Calculated properties

Compound  Symmetry  Functional  Result
Ni2Pd9Zn  P4/mmm  DFT-r2SCAN  magnetic moment 0.34 μB/atom
LiCe2Ag3S6  #12  DFT-HSE06  calculated band gap 1.27 eV
Nb2CrRh  #123  DFT-r2SCAN  interband ε2 (0.5 eV) 54; interband ε2 (0.75 eV) 59; interband ε2 (1 eV) 48; interband ε2 (1.25 eV) 43; interband ε2 (1.5 eV) 41; interband ε2 (2 eV) 35
Zr3Rh  #121  DFT-r2SCAN  electrons per atom (filled shells, Zr 4d) 3.0; band centre from the Fermi level (filled shells, Zr 4d) -1.65 eV; electrons per atom (filled shells, Rh 4d) 8.3; band centre from the Fermi level (filled shells, Rh 4d) -3.22 eV
MoFeRuZn  F-43m  DFT-r2SCAN  formation energy 0.05 eV/atom
CaIn2Te4  #97  r2SCAN+rVV10  field gradient Vzz (Ca) 0.24 ×10²¹ V/m²; field gradient's asymmetry (Ca) 0.00; quadrupole coupling size (Ca) 0.240 MHz; highest NQR line (Ca) 0.051 MHz; field gradient Vzz (In) 1.88 ×10²¹ V/m²; field gradient's asymmetry (In) 0.28
Rb5PtO2Se  P4/mmm  r2SCAN+rVV10 shifted to the HSE06 gap  refractive index at long wavelengths 1.83; electronic permittivity 3.34; refractive index at 589 nm 1.91; birefringence at long wavelengths 0.114; birefringence at 589 nm 0.161; onset of direct absorption at 1 per μm 2.68 eV
BaSrAgBi  F-43m  r2SCAN+rVV10  gap slope with pressure -30.3 meV/GPa; calculated gap slope with log volume 1.01 eV; calculated least direct gap slope with log volume 0.89 eV; hydrostatic bulk modulus 33.4 GPa